half-Heusler yttrium platinum bismuthide was studied in PBEsol, where its volume equals 24.5 Å³/atom.
AuCu$_{3}$Sn$_{4}$ intermetallic (C2/m) ((001) in-plane biaxial strain of +0.8%) was studied in PBEsol, where its volume equals 19.5 Å³/atom.